r²SCAN+rVV10 predicts that CuGaICl3 (#1) has a distance between the nearest gallium and chlorine atoms of 2.21 angstrom, a distance between the nearest copper and chlorine atoms of 2.32 angstrom and a distance between the nearest gallium and iodine atoms of 2.53 angstrom.

r2SCAN predicts that V3Al (#11) has a NN V–V separation of 2.50 angstrom and a distance between the nearest vanadium and aluminum atoms of 2.61 angstrom.

r2SCAN gives TiRh5Zn2 (#139) a distance between the nearest rhodium and zinc atoms of 2.61 angstrom, a NN Rh–Rh separation of 2.67 angstrom and a distance between the nearest titanium and rhodium atoms of 2.67 angstrom.

r²SCAN+rVV10 predicts that AuSbP2F12 (#14) has a distance between the nearest phosphorus and fluorine atoms of 1.53 angstrom, a distance between the nearest antimony and fluorine atoms of 1.89 angstrom and a distance between the nearest gold and phosphorus atoms of 2.26 angstrom.